formula  case  theory  remark  mean absolute ¹¹⁵In NQCC (C_Q) over all In nuclei [MHz]  ⟨abs(C_Q)⟩ of ¹¹⁵In over the 12 sites with 5 In–O bonds each [MHz]  ⟨abs(C_Q)⟩ of ¹¹⁵In over the 12 sites with 6 In–O bonds each [MHz]
amorphous InGaZnO4 (cooled at 270 K/ps)  24 In atoms, defect-free, quenched sample 3  HSE06 on r2SCAN geometries  such values missed their lab check, which had only other elements; a learned potential made the glass  234  262  206